Calculated properties

clean cobalt (0001) surface, ordered monolayer of the phosphonic acid C12H27O3P (R-PO(OH)2 → RPO3H* + ½ H2, R = dodecyl) / optB88-vdW on rev-vdW-DF2 geometries (remark: this kind of calculation missed its lab check) / most stable coverage by energy per molecule (among 3.17, 3.81 and 4.76) 3.17 molecules/nm²
wet-etch step in which aqueous HF2⁻ breaks the Si-Ge bond of the SiGe cluster model Si(GeH3)2F-GeH3, 3 additional explicit water molecules, 1 M etchant, associative mechanism / ωB97M-V/SMD//B3LYP-D4 (remark: this method missed its lab check) / electronic energy of the entrance-channel complex relative to the separated-reactant asymptote -40.1 kJ/mol / electronic energy of the first intermediate (adduct) relative to the separated reactants -44.3 kJ/mol / E_el(INT2, bond cleaved, new group on the center) − E_el(separated reactants) -7.5 kJ/mol / product complex (PC) electronic energy relative to infinitely separated reactants -142.6 kJ/mol
amorphous indium gallium zinc oxide with an atomic ratio of In:Ga:Zn = 1:2:1, O atom (bonded to 3 Ga; 3.22 Å from the defect) at an O vacancy (charge +2; the missing O was bonded to 1 In, 2 Ga and 1 Zn; nearest metals Ga at 2.4 Å, Zn at 2.5 Å, In at 2.5 Å, Ga at 2.8 Å and Ga at 3.6 Å) / HSE06 on r²SCAN geometries (remark: such values missed their lab check; a learned potential made the glass) / nuclear quadrupole coupling constant C_Q of ¹⁷O 3.48 MHz
cation-deficient wurtzite AlN with 2.08% of cation sites vacant to compensate Si on 6.25% of cation sites, (0001) film, biaxial strain ε = -1%, one quasi-random cation arrangement in an Al44Si3N48 cell / DFT (r2SCAN) (remark: not checked against measurements) / κ_⊥ (static, perpendicular to c, fixed strain) 7.78 / c-axis static dielectric constant, strain-clamped 9.16